Relaxed structures from a DFT study of CH3NC(CH3)NCH adsorbed on Co/Si-terminated CoSi2(110)

They can include metastable forms and reference structures, such as a clean host or a free molecule. Learned potentials proposed many of the starting structures, and made any amorphous part.

A slab (C4Co30H7N2Si60), relaxed in rev-vdW-DF2 with the first 54 atoms held:
103
Lattice="11.3475 0 0 -3.7825 10.6985 0 0 0 25" pbc="T T F"
Co 0 0 6
Si 6.935 0.446 6
Si 9.456 1.337 6
Co 5.043 1.783 6
Si 0.63 2.229 6
Si 3.152 3.12 6
Co -1.261 3.566 6
Si 5.674 4.012 6
Si 8.195 4.904 6
Co 3.783 5.349 6
Si -0.63 5.795 6
Si 1.891 6.687 6
Co -2.522 7.132 6
Si 4.413 7.578 6
Si 6.935 8.47 6
Co 2.522 8.915 6
Si -1.891 9.361 6
Si 0.63 10.253 6
Si 1.261 0.446 7.891
Co 8.195 0.892 7.891
Si 3.783 1.337 7.891
Si 6.304 2.229 7.891
Co 1.891 2.675 7.891
Si 8.826 3.12 7.891
Si 0 4.012 7.891
Co 6.935 4.458 7.891
Si 2.522 4.904 7.891
Si 5.043 5.795 7.891
Co 0.63 6.241 7.891
Si 7.565 6.687 7.891
Si -1.261 7.578 7.891
Co 5.674 8.024 7.891
Si 1.261 8.47 7.891
Si 3.782 9.361 7.891
Co -0.63 9.807 7.891
Si 6.304 10.253 7.891
Co 0 0 9.783
Si 6.935 0.446 9.783
Si 9.456 1.337 9.783
Co 5.043 1.783 9.783
Si 0.63 2.229 9.783
Si 3.152 3.12 9.783
Co -1.261 3.566 9.783
Si 5.674 4.012 9.783
Si 8.195 4.904 9.783
Co 3.783 5.349 9.783
Si -0.63 5.795 9.783
Si 1.891 6.687 9.783
Co -2.522 7.132 9.783
Si 4.413 7.578 9.783
Si 6.935 8.47 9.783
Co 2.522 8.915 9.783
Si -1.891 9.361 9.783
Si 0.63 10.253 9.783
Si 1.295 0.457 11.648
Co 1.849 2.687 11.633
Co 6.913 4.43 11.599
Co 0.648 6.258 11.598
Co -0.616 9.805 11.625
Co 8.206 0.908 11.749
Si 3.771 1.362 11.722
Si 8.819 3.156 11.713
Si -0.019 4.043 11.7
Si 2.527 4.914 11.687
Si 5.029 5.785 11.697
Si 7.587 6.645 11.699
Si -1.256 7.564 11.69
Co 5.698 8.005 11.66
Si 1.274 8.479 11.681
Si 3.807 9.351 11.678
Si 6.319 10.231 11.684
Si 6.231 2.224 11.766
Si 6.839 0.475 13.5
Si 9.652 1.396 13.472
Si 3.018 3.155 13.541
Si 5.678 4.059 13.533
Si 1.897 6.695 13.547
Si 4.38 7.596 13.521
Si 7.054 8.458 13.498
Co 2.504 8.942 13.527
Co -3.655 10.687 13.482
Si 0.6 2.321 13.634
Co -1.302 3.775 13.575
Si 7.99 4.853 13.622
Co 3.769 5.344 13.562
Si -0.427 5.885 13.59
Co -2.459 6.989 13.572
Si -1.843 9.265 13.565
Si 0.585 10.228 13.559
Co 4.898 1.815 13.704
N 7.471 1.277 15.067
C 8.793 1.564 15.085
N 5.315 1.738 15.628
C 6.551 1.607 16.046
H 9.258 1.892 16.02
H 3.312 1.509 16.168
C 4.226 1.953 16.579
H 4.047 3.035 16.705
C 7.059 1.863 17.428
H 7.603 2.823 17.441
H 4.426 1.501 17.561
H 7.764 1.077 17.736
H 6.253 1.931 18.163

A slab (C4Co30H7N2Si60), relaxed in rev-vdW-DF2 with the first 54 atoms held:
103
Lattice="11.3475 0 0 -3.7825 10.6985 0 0 0 25" pbc="T T F"
Co 0 0 6
Si 6.935 0.446 6
Si 9.456 1.337 6
Co 5.043 1.783 6
Si 0.63 2.229 6
Si 3.152 3.12 6
Co -1.261 3.566 6
Si 5.674 4.012 6
Si 8.195 4.904 6
Co 3.783 5.349 6
Si -0.63 5.795 6
Si 1.891 6.687 6
Co -2.522 7.132 6
Si 4.413 7.578 6
Si 6.935 8.47 6
Co 2.522 8.915 6
Si -1.891 9.361 6
Si 0.63 10.253 6
Si 1.261 0.446 7.891
Co 8.195 0.892 7.891
Si 3.783 1.337 7.891
Si 6.304 2.229 7.891
Co 1.891 2.675 7.891
Si 8.826 3.12 7.891
Si 0 4.012 7.891
Co 6.935 4.458 7.891
Si 2.522 4.904 7.891
Si 5.043 5.795 7.891
Co 0.63 6.241 7.891
Si 7.565 6.687 7.891
Si -1.261 7.578 7.891
Co 5.674 8.024 7.891
Si 1.261 8.47 7.891
Si 3.782 9.361 7.891
Co -0.63 9.807 7.891
Si 6.304 10.253 7.891
Co 0 0 9.783
Si 6.935 0.446 9.783
Si 9.456 1.337 9.783
Co 5.043 1.783 9.783
Si 0.63 2.229 9.783
Si 3.152 3.12 9.783
Co -1.261 3.566 9.783
Si 5.674 4.012 9.783
Si 8.195 4.904 9.783
Co 3.783 5.349 9.783
Si -0.63 5.795 9.783
Si 1.891 6.687 9.783
Co -2.522 7.132 9.783
Si 4.413 7.578 9.783
Si 6.935 8.47 9.783
Co 2.522 8.915 9.783
Si -1.891 9.361 9.783
Si 0.63 10.253 9.783
Co 8.191 0.863 11.62
Si 8.798 3.096 11.647
Co 6.933 4.447 11.637
Si 5.102 5.842 11.588
Si 7.535 6.684 11.644
Co 5.671 8.074 11.597
Co -0.639 9.807 11.644
Si 1.255 0.461 11.698
Si 3.8 1.314 11.681
Si 6.305 2.211 11.686
Co 1.936 2.713 11.745
Si -0.02 4.002 11.708
Si 2.596 4.923 11.724
Si -1.272 7.581 11.695
Si 1.248 8.469 11.674
Si 3.755 9.338 11.7
Si 6.323 10.274 11.702
Co 0.615 6.223 11.781
Si 6.924 0.389 13.514
Co 5.063 1.741 13.542
Si 0.533 2.216 13.468
Co 9.983 3.493 13.502
Co 4.054 5.408 13.53
Si 1.995 6.581 13.541
Co 8.702 7.174 13.479
Si -1.93 9.361 13.496
Si 0.662 10.212 13.544
Co 11.329 0.007 13.592
Si 9.383 1.275 13.556
Si 3.212 3.089 13.649
Si 5.782 3.912 13.611
Si 8.15 4.907 13.579
Si -0.806 5.8 13.566
Si 4.48 7.602 13.559
Si 6.835 8.496 13.556
Co 2.508 8.833 13.559
C 2.974 4.499 14.908
N 1.791 5.312 14.904
N -0.34 5.888 15.379
C 0.783 5.268 15.77
H 3.451 4.359 15.889
H -1.962 7.082 15.937
C -1.368 6.253 16.355
H 9.29 5.419 16.568
H 1.252 3.467 16.767
C 0.907 4.482 17.032
H -0.904 6.604 17.287
H -0.045 4.402 17.564
H 1.666 4.918 17.7

A slab (C4Co30H7N2Si60), relaxed in rev-vdW-DF2 with the first 54 atoms held:
103
Lattice="11.3475 0 0 -3.7825 10.6985 0 0 0 25" pbc="T T F"
Co 0 0 6
Si 6.935 0.446 6
Si 9.456 1.337 6
Co 5.043 1.783 6
Si 0.63 2.229 6
Si 3.152 3.12 6
Co -1.261 3.566 6
Si 5.674 4.012 6
Si 8.195 4.904 6
Co 3.783 5.349 6
Si -0.63 5.795 6
Si 1.891 6.687 6
Co -2.522 7.132 6
Si 4.413 7.578 6
Si 6.935 8.47 6
Co 2.522 8.915 6
Si -1.891 9.361 6
Si 0.63 10.253 6
Si 1.261 0.446 7.891
Co 8.195 0.892 7.891
Si 3.783 1.337 7.891
Si 6.304 2.229 7.891
Co 1.891 2.675 7.891
Si 8.826 3.12 7.891
Si 0 4.012 7.891
Co 6.935 4.458 7.891
Si 2.522 4.904 7.891
Si 5.043 5.795 7.891
Co 0.63 6.241 7.891
Si 7.565 6.687 7.891
Si -1.261 7.578 7.891
Co 5.674 8.024 7.891
Si 1.261 8.47 7.891
Si 3.782 9.361 7.891
Co -0.63 9.807 7.891
Si 6.304 10.253 7.891
Co 0 0 9.783
Si 6.935 0.446 9.783
Si 9.456 1.337 9.783
Co 5.043 1.783 9.783
Si 0.63 2.229 9.783
Si 3.152 3.12 9.783
Co -1.261 3.566 9.783
Si 5.674 4.012 9.783
Si 8.195 4.904 9.783
Co 3.783 5.349 9.783
Si -0.63 5.795 9.783
Si 1.891 6.687 9.783
Co -2.522 7.132 9.783
Si 4.413 7.578 9.783
Si 6.935 8.47 9.783
Co 2.522 8.915 9.783
Si -1.891 9.361 9.783
Si 0.63 10.253 9.783
Co 8.154 0.897 11.604
Co 1.922 2.675 11.6
Co 6.95 4.443 11.613
Si 7.545 6.67 11.649
Si 1.241 0.48 11.712
Si 6.265 2.231 11.741
Si 8.845 3.099 11.7
Si 0.007 3.97 11.703
Si 2.548 4.911 11.701
Si 5.052 5.803 11.679
Co 0.624 6.21 11.656
Si -1.257 7.552 11.681
Co 5.7 8.043 11.654
Si 1.251 8.44 11.673
Si 3.783 9.364 11.668
Si 6.286 10.285 11.691
Si 3.826 1.372 11.765
Co -0.646 9.812 11.75
Si 3.105 3.15 13.542
Si 5.75 4.097 13.525
Si -0.7 5.723 13.502
Si 1.92 6.714 13.511
Co 8.748 7.042 13.489
Si 4.407 7.583 13.519
Co 2.529 8.939 13.51
Si -2.071 9.279 13.47
Si 0.687 10.323 13.503
Co 11.248 0.157 13.567
Si 6.96 0.455 13.577
Si 9.266 1.285 13.596
Si 0.794 2.309 13.608
Co 10.125 3.435 13.581
Si 8.225 4.807 13.558
Co 3.82 5.358 13.564
Si 6.914 8.543 13.605
Co 5.091 1.888 13.717
C -1.504 9.916 15.093
N -0.294 10.52 15.081
N 4.843 1.558 15.643
H -2.075 9.872 16.026
C 3.994 0.654 16.065
H 6.544 2.636 16.186
C 5.543 2.428 16.584
H 5.01 3.39 16.669
C 3.462 0.498 17.453
H 2.44 0.913 17.498
H 5.647 1.98 17.582
H -0.381 10.134 17.729
H 4.066 1.028 18.195

A slab (C4Co30H7N2Si60), relaxed in rev-vdW-DF2 with the first 54 atoms held:
103
Lattice="11.3475 0 0 -3.7825 10.6985 0 0 0 25" pbc="T T F"
Co 0 0 6
Si 6.935 0.446 6
Si 9.456 1.337 6
Co 5.043 1.783 6
Si 0.63 2.229 6
Si 3.152 3.12 6
Co -1.261 3.566 6
Si 5.674 4.012 6
Si 8.195 4.904 6
Co 3.783 5.349 6
Si -0.63 5.795 6
Si 1.891 6.687 6
Co -2.522 7.132 6
Si 4.413 7.578 6
Si 6.935 8.47 6
Co 2.522 8.915 6
Si -1.891 9.361 6
Si 0.63 10.253 6
Si 1.261 0.446 7.891
Co 8.195 0.892 7.891
Si 3.783 1.337 7.891
Si 6.304 2.229 7.891
Co 1.891 2.675 7.891
Si 8.826 3.12 7.891
Si 0 4.012 7.891
Co 6.935 4.458 7.891
Si 2.522 4.904 7.891
Si 5.043 5.795 7.891
Co 0.63 6.241 7.891
Si 7.565 6.687 7.891
Si -1.261 7.578 7.891
Co 5.674 8.024 7.891
Si 1.261 8.47 7.891
Si 3.782 9.361 7.891
Co -0.63 9.807 7.891
Si 6.304 10.253 7.891
Co 0 0 9.783
Si 6.935 0.446 9.783
Si 9.456 1.337 9.783
Co 5.043 1.783 9.783
Si 0.63 2.229 9.783
Si 3.152 3.12 9.783
Co -1.261 3.566 9.783
Si 5.674 4.012 9.783
Si 8.195 4.904 9.783
Co 3.783 5.349 9.783
Si -0.63 5.795 9.783
Si 1.891 6.687 9.783
Co -2.522 7.132 9.783
Si 4.413 7.578 9.783
Si 6.935 8.47 9.783
Co 2.522 8.915 9.783
Si -1.891 9.361 9.783
Si 0.63 10.253 9.783
Co 8.157 0.88 11.587
Co 1.961 2.715 11.607
Co 6.937 4.498 11.646
Co 5.726 8.039 11.615
Si 1.258 0.52 11.678
Si 3.796 1.35 11.692
Si 6.295 2.263 11.688
Si 8.775 3.103 11.655
Si 0.031 3.935 11.651
Si 2.535 4.953 11.728
Si 5.046 5.837 11.711
Co 0.582 6.194 11.665
Si -1.251 7.576 11.659
Si 1.243 8.418 11.692
Si 3.806 9.331 11.672
Si 6.275 10.272 11.669
Si 7.62 6.713 11.757
Co -0.681 9.803 11.783
Si -0.752 5.442 13.449
Si 0.807 10.256 13.437
Co 11.182 0.316 13.496
Co 5.051 1.824 13.536
Co 10.105 3.21 13.481
Co 2.608 8.793 13.526
Si 6.91 0.395 13.557
Si 0.868 2.352 13.599
Si 3.186 3.239 13.569
Si 5.666 4.119 13.578
Si 8.204 4.817 13.599
Co 3.736 5.557 13.59
Co -2.364 7.22 13.585
Si 4.667 7.697 13.647
Si 6.948 8.574 13.581
Si -2.143 9.571 13.647
Si 9.098 1.195 13.718
Si 1.649 6.682 13.669
C 0.088 6.362 14.872
N -0.882 7.449 14.917
N -1.446 9.619 15.342
C -0.677 8.544 15.64
H 0.319 5.886 15.836
H 1.388 0.665 15.979
H 3.158 0.719 16.143
C 2.27 0.067 16.242
H 1.163 7.91 16.536
C 0.333 8.596 16.745
H 0.739 9.607 16.871
H -1.611 10.434 17.285
H -0.132 8.288 17.697
